Within HISS+SOC, O8SiSn3 [Cmmm, #65] is found to have an atomic volume of 10.6 Å³ per atom.